Computed values

Ta2O5 [Cmmm], Nb substituting for Ta, 1 in 8
functional: AM05
remark: doubtful: it includes the strain energy of another functional's geometry
substitution energy E_sub: 0.59 eV

NbZrHfN₃ [P2₁/m]
functional: PBE
lattice constant a: 5.587 angstrom
cell parameter along the b axis: 3.183 angstrom
lattice constant c: 7.801 angstrom
density: 9.688 g/cm3
average nearest-neighbor distance: 2.221 angstrom
angle between the a and c axes of the conventional cell: 90.26 deg

Cd₆S₄TeSe [Cm]
functional: PBEsol
electronic density of states near the Fermi level (within about 0.4 eV): 0.129 states/eV per atom

Ti5Al2C3 [R-3m], B substituting for C (site 1 of 2), 16.7% B
functional: PBE
lattice constant a: 3.084 angstrom
lattice constant c: 48.93 angstrom
mean dopant-site bond length (CN = 6): 2.205 angstrom
atomic volume change ΔΩ/Ω0: 1.309 %

SeS2 [C2]
functional: LDA
calculated bandgap energy: 1.22 eV

NiAg2Al3 [P4/mmm], neutral H interstitial, 24-atom cell, from the pure elements
functional: MACE-MPA-0 (machine-learned potential)
E_f: 0.83 eV

GaInSc₂O₆ [R3], neutral Sc vacancy defect (site 1 of 2), supercell of 40 atoms
functional: PBEsol
total spin magnetic moment of the cell: 3 μB
largest atomic spin magnetic moment: 0.370 μB

Ga₃P₂As(112̄0) surface [P3m1], 7.7 Å thick
functional: LDA
ionization energy: 5.37 eV